Computed values

crystal	space group	case	theory	remark	result
reaction Co(EtCp)2* → Co(EtCp)* + (EtCp)* on Si-terminated CoSi2(111) precovered with 16.1 Si per nm²	-	1.49 nm² surface supercell	r2SCAN+rVV10//rev-vdW-DF2	the same calculation in rev-vdW-DF2 missed its lab check on clean surfaces' barriers; DFT didn't follow the whole path	activation energy from the adsorbed reactant 1.69 eV; energy of the activated complex relative to the reactant in the gas phase -0.06 eV
amorphous gallium zinc oxide with an atomic Ga:Zn ratio of 1:2	-	O atom (bonded to 1 Ga and 3 Zn; 2.58 Å from the defect) at an O vacancy with one H 3.9 Å away (charge -1; as H on metal; the missing O was bonded to 4 Zn; the metals nearest to the vacant site are Zn at 1.6 Å, Zn at 1.8 Å, Zn at 1.9 Å, Zn at 2.1 Å and Zn at 2.9 Å)	LAK on r2SCAN geometries	such values missed their lab check; a learned potential made the glass; it may ionize in a larger cell; metals trap two of the electrons, and in HSE06 such forms are almost never as stable as charge +1	¹⁷O NMR quadrupolar coupling parameter C_Q -3.20 MHz
cubic Ru	Fm3̄m	tensile axis ∥ [221], all other σ_ij = 0	r²SCAN	past the first instability in r2SCAN	transverse strain along [11̄0] at 17.5% tensile strain -1.0 %
amorphous 2:1:2 indium-gallium-zinc oxide	-	Zn atom (bonded to 4 O; 3.98 Å from the defect) at an O vacancy (charge +2; the missing O was bonded to 1 In, 1 Ga and 1 Zn; nearest metals Ga at 1.9 Å, Zn at 2.0 Å, In at 2.6 Å, Ga at 3.3 Å and Ga at 3.3 Å)	r²SCAN	such values missed their lab check; a learned potential made the glass; includes a lasting rearrangement of the glass	⁶⁷Zn quadrupole coupling C_Q (eQV_zz/h) 17.7 MHz; electric field gradient asymmetry parameter 0.58
amorphous gallium zinc oxide with an atomic Ga:Zn ratio of 1:1	-	Zn atom (bonded to 4 O; 3.28 Å from the defect) at an O vacancy (charge 0; the missing O was bonded to 2 Ga and 1 Zn; nearest metals Ga at 1.4 Å, Zn at 1.8 Å, Ga at 2.0 Å, Zn at 3.1 Å and Zn at 3.2 Å)	r²SCAN	not checked against measurements; a learned potential made the glass; with the core hole its sign may differ	Zn 1s binding energy shift in the initial-state approximation, relative to the Zn mean in the pristine film 0.83 eV; change in the atom's initial-state Zn 1s binding energy on introducing the defect 0.44 eV
Al–N bond cleavage in AlF₂(H₂O)-NHAl(OH)₂(H₂O) (a cluster model of AlN) by HF in aqueous solution	-	with 3 extra explicit water molecules and 1 M etchant, route where the new group first attaches to the metal	r2SCAN-D4/SMD//B3LYP-D4	this method missed its lab check; the metal has fewer neighbors than in many solids, so may react far more easily than its film; the metal may hold too few waters; ωB97M-V's barriers on metals are below measured ones; forms with a further bridge, which can be much lower, were left out	activation free energy at 25 °C (largest rise from the reactants or any earlier minimum) 46.6 kJ mol⁻¹; common logarithm of the transition-state theory (TST) rate per bond per second in 1 molar etchant at 25 °C 4.6
clean (111) surface of palladium	-	Si atom (in SiH; bonded to H, and to 3 Pd of the surface) of reacted SiH2I2 (split into SiH (on Pd), H (on Pd) and 2 × I (on Pd)), areal coverage of 0.95 per square nanometer	r2SCAN ΔSCF on r2SCAN+rVV10 geometries	its lab check passed, but had no case like this; other products may be lower	Si 2p3/2 core-level binding energy relative to E_F (calibrated against one experimental peak) 99.42 eV
NbSi2	P6222	Sb on Si's site	optB86b-vdW on r2SCAN geometries	not checked against measurements	dissolution energy of Sb with elemental bulk Sb and Si as reference states 1.45 eV
2H-WSe₂	-	complex formed by H at an interstitial site and a substitutional O impurity at the Se site, 2H polytype, at the measured lattice, charge +1, C3v symmetry, local vibrational mode: the highest of 4, mainly a stretch of O-H	r²SCAN	-	harmonic wavenumber ν̃ 3624 cm-1; harmonic vibrational frequency of the deuterated defect (H → D) 2639 cm-1; harmonic vibrational frequency with ¹⁸O substituted for ¹⁶O at the defect O atom 3612 cm-1
the gas-phase dissociative electron attachment e⁻ + AsMe2(OiPr) → AsMe(OiPr) + CH3⁻	-	-	B2GP-PLYP-D3(BJ)//ωB97X-D3(BJ)	not checked against measurements	0 K thermochemical threshold energy 2.65 eV
amorphous In-Ga-Zn oxide (In:Ga:Zn = 2:3:1)	-	In atom (bonded to 6 O; 3.77 Å from the defect) at an O vacancy (charge 0; the missing O was bonded to 2 In, 1 Ga and 1 Zn; nearest metals Zn at 1.4 Å, In at 1.8 Å, In at 2.3 Å, Ga at 2.7 Å and Ga at 3.8 Å)	r²SCAN	such values missed their lab check, which had only other elements; a learned potential made the glass	C_Q(¹¹⁵In) 166 MHz; electric field gradient asymmetry parameter 0.69
amorphous 1:4:1 indium-gallium-zinc oxide	-	O atom (bonded to 3 Ga; 2.86 Å from the defect) at an O vacancy holding one H (charge +1; as H on metal; the missing O was bonded to 2 Ga and 1 Zn; nearest metals Zn at 1.6 Å, Ga at 1.7 Å, Ga at 3.1 Å, Ga at 3.1 Å and Ga at 3.3 Å)	r²SCAN	not checked against measurements; a learned potential made the glass; without the cell's charged background, about 0.2 eV higher per unit of positive charge; with the core hole its sign may differ	O 1s binding energy shift in the initial-state approximation, relative to the O mean in the pristine film 0.59 eV; change in the atom's initial-state O 1s binding energy on introducing the defect -0.08 eV